r²SCAN ΔSCF on r²SCAN+rVV10 geometries predicts that a Hf atom (bonded to 4 I, and to 2 O of the surface) of intact adsorbed HfI4 on amorphous HfO2 with a surface OH density of 6.7 nm⁻² (coverage 0.84 × 10¹⁴ cm⁻²) (remark: its lab check passed, but had no case like this; one small patch, and a learned potential made the glass; its calibration, in a metal, may not carry over; less sure for a transition metal in a compound) has an E_B(Hf 4f7/2) (adsorbate-free surface E_vac = 0, calibrated to one experimental line) of 21.39 eV.